Simulation summary

r2SCAN meta-GGA predicts that Hf4CO (P21/c) has a (ρλ)_max (worst transport axis) of 36.6 ×10⁻¹⁶ Ω m².
r2SCAN meta-GGA gives Nb$_3$VIr$_4$ (P2/m) a (ρλ)_max (worst transport axis) of 11.4 ×10⁻¹⁶ Ω m² and a spin polarization P of the electric current of -3 %.
r2SCAN meta-GGA predicts that Ba$_3$Sr$_2$In$_4$ (P$\bar{3}$m1) has a (ρλ)_max (worst transport axis) of 30.4 ×10⁻¹⁶ Ω m².
r2SCAN meta-GGA predicts that Fr5IrO6 (C2/m) has a (ρλ)_max (worst transport axis) of 362 ×10⁻¹⁶ Ω m² and a spin polarization P of the electric current of 100 %.
r2SCAN meta-GGA predicts that MgCu (R$\bar{3}$m) has a (ρλ)_max (worst transport axis) of 8.56 ×10⁻¹⁶ Ω m².
r2SCAN meta-GGA gives Sc$_6$CSe$_2$ (P2$_1$/c) a (ρλ)_max (worst transport axis) of 39.6 ×10⁻¹⁶ Ω m² and a spin polarization P of the electric current of 6 %.
r2SCAN meta-GGA predicts that Mg$_5$Rh$_6$Si (Cmmm) has a (ρλ)_max (worst transport axis) of 12.5 ×10⁻¹⁶ Ω m².
r2SCAN meta-GGA predicts that Ca5Au12Al2 (C2/m) has a (ρλ)_max (worst transport axis) of 44.9 ×10⁻¹⁶ Ω m².
r2SCAN meta-GGA gives MgHfPt$_2$Al$_2$ (P$\bar{3}$m1) a (ρλ)_max (worst transport axis) of 13.2 ×10⁻¹⁶ Ω m².
r2SCAN+rVV10 gives Y$_3$SbAs$_2$ (Immm) a (ρλ)_max (worst transport axis) of 87.3 ×10⁻¹⁶ Ω m².
r2SCAN meta-GGA gives LaFe$_9$Al$_4$ (I4/mcm) a (ρλ)_max (worst transport axis) of 24.3 ×10⁻¹⁶ Ω m² and a spin polarization P of the electric current of 68 %.
r2SCAN meta-GGA predicts that Y2Rh5Zn2Sb (P4/mbm) has a (ρλ)_max (worst transport axis) of 31.3 ×10⁻¹⁶ Ω m².
r2SCAN meta-GGA predicts that CaLaGe$_3$ (Cmcm) has a (ρλ)_max (worst transport axis) of 48.1 ×10⁻¹⁶ Ω m².
r2SCAN meta-GGA predicts that Ag$_2$In$_8$Ga (C2/m) has a (ρλ)_max (worst transport axis) of 14.5 ×10⁻¹⁶ Ω m².
r2SCAN meta-GGA gives Y5Al2As (I4/mcm) a (ρλ)_max (worst transport axis) of 39.0 ×10⁻¹⁶ Ω m².
r2SCAN meta-GGA predicts that MgIr (Cmmm) has a (ρλ)_max (worst transport axis) of 24.4 ×10⁻¹⁶ Ω m².